Calculated properties

At the PET-MAD-S 1.6 (machine-learned potential) level, Ga2AlAs3 (space group I-4m2) (+2.25% uniaxial strain along [100], other dimensions held) shows an E(ε) − E(0) of 4.453 meV atom⁻¹ and a tension-positive uniaxial stress of 2.734 GPa. At the GGA-PBE level, C2HfSi (space group P-4m2, no. 115) (biaxially strained by +2% in the (001) plane, cell otherwise fixed) shows an E(ε) − E(0) of 10.73 meV atom⁻¹ and a mean in-plane stress (negative in compression) of 6.791 GPa. At the GFN1-xTB (tight binding) level, zinc-blende gallium monophosphide (space group F-43m, no. 216) (+0.8% equibiaxial strain in (001)) shows an E(ε) − E(0) of 0.946 meV atom⁻¹ and a mean in-plane stress (negative in compression) of 0.832 GPa. According to r²SCAN, body-centered cubic molybdenum (shear strain of +3% between the [001] and [110] directions) (remark: doubtful) has an E(ε) − E(0) of 4.581 meV atom⁻¹. At the PET-OMAD-S (machine-learned potential) level, w-BN (space group P63mc) (+4.5% shear strain between [1-100] and [0001]) shows an E(ε) − E(0) of 11.40 meV atom⁻¹ and a shearing stress (τ) of 13.77 GPa. According to MACE-MPA-0 (machine-learned potential), B2GaN2P (space group I-4m2, no. 119) (+3.6% equibiaxial strain in (001)) has an E(ε) − E(0) of 13.05 meV atom⁻¹ and a mean in-plane stress (negative in compression) of 6.294 GPa. According to WC, rock-salt PbSe (space group Fm-3m) (+2.25% biaxial strain in the (001) plane) has an E(ε) − E(0) of 11.91 meV atom⁻¹ and a mean in-plane stress (negative in compression) of 2.908 GPa. At the MACE-MPA-0 (machine-learned potential) level, ScInN2 (space group R-3m) (+2.4% biaxial strain in the (10-10) plane, other dimensions held) shows an E(ε) − E(0) of 14.71 meV atom⁻¹ and a mean in-plane stress (negative in compression) of 7.581 GPa. According to PBE+D3, MgZnO2 (space group R3m) (+2.25% uniaxial strain along [11-20]) has an E(ε) − E(0) of 1.956 meV atom⁻¹ and a tension-positive uniaxial stress of 2.203 GPa. According to PET-OMat-S (machine-learned potential), 3R-calcium disilicide (ε_[1-100] = +1.2%, uniaxial) has an E(ε) − E(0) of 1.267 meV atom⁻¹ and a tension-positive uniaxial stress of 1.392 GPa. According to GFN1-xTB (tight binding), zinc-blende aluminium arsenide (space group F-43m, no. 216) (+1% equibiaxial strain in (111)) has an E(ε) − E(0) of 1.630 meV atom⁻¹ and a mean in-plane stress (negative in compression) of 1.215 GPa. According to PET-OMat-S (machine-learned potential), hcp hafnium metal (biaxially strained by +2% in the (0001) plane, cell otherwise fixed) has an E(ε) − E(0) of 12.93 meV atom⁻¹ and a mean in-plane stress (negative in compression) of 4.456 GPa. At the PET-OMAD-S+D3(BJ) (machine-learned potential) level, C (space group Fd-3m) (-1% biaxial strain in the (001) plane) shows an E(ε) − E(0) of 3.901 meV atom⁻¹ and a mean in-plane stress (negative in compression) of -11.32 GPa. At the PET-OMAD-S (machine-learned potential) level, rock-salt LaS (space group Fm-3m) (+2% biaxial strain in the (001) plane) shows an E(ε) − E(0) of 14.21 meV atom⁻¹ and a mean in-plane stress (negative in compression) of 4.328 GPa. According to r²SCAN, GeSi3 (space group Fmm2) (+2% uniaxial strain along [100]) has an E(ε) − E(0) of 4.488 meV atom⁻¹ and a tension-positive uniaxial stress of 3.299 GPa. According to MACE-MPA-0+D3(BJ) (machine-learned potential), 1T-stannic sulfide (-0.75% equibiaxial strain in (0001)) has an E(ε) − E(0) of 1.417 meV atom⁻¹ and a mean in-plane stress (negative in compression) of -1.396 GPa. According to SevenNet-0+D3(BJ) (machine-learned potential), rock-salt BaSe (space group Fm-3m) (+2% biaxial strain in the (001) plane, other dimensions held) has an E(ε) − E(0) of 8.918 meV atom⁻¹ and a mean in-plane stress (negative in compression) of 1.891 GPa. According to revPBE, AsB2N (space group P-4m2, no. 115) (ε_[110] = +3%, uniaxial) has an E(ε) − E(0) of 8.923 meV atom⁻¹ and a tension-positive uniaxial stress of 9.922 GPa. According to PET-OMat-S (machine-learned potential), wurtzite InN (space group P63mc) (-1.2% biaxial strain in the (0001) plane) has an E(ε) − E(0) of 3.434 meV atom⁻¹ and a mean in-plane stress (negative in compression) of -2.936 GPa. According to LDA, cubic zinc monosulfide (shear strain of +6.75% between the [001] and [110] directions) has an E(ε) − E(0) of 13.71 meV atom⁻¹ and a shearing stress (τ) of 3.496 GPa. At the GGA-PBEsol level, AlAs2B (space group R3m, no. 160) (biaxially strained by +1.6% in the (0001) plane, cell otherwise fixed) shows an E(ε) − E(0) of 5.744 meV atom⁻¹ and a mean in-plane stress (negative in compression) of 3.107 GPa. At the MS2 level, ordered Si0.5Sn0.5 (space group P-6m2, no. 187) (+0.75% equibiaxial strain in (0001)) shows an E(ε) − E(0) of 1.471 meV atom⁻¹ and a mean in-plane stress (negative in compression) of 1.159 GPa. According to PET-MAD-S 1.6 (machine-learned potential), rutile-type ruthenia (-1.5% equibiaxial strain in (001)) has an E(ε) − E(0) of 6.040 meV atom⁻¹ and a mean in-plane stress (negative in compression) of -6.349 GPa. According to SevenNet-0 (machine-learned potential), MgO3Zn2 (space group P3m1, no. 156) (ε_[0001] = +1.5%, uniaxial) has an E(ε) − E(0) of 1.472 meV atom⁻¹ and a tension-positive uniaxial stress of 2.570 GPa.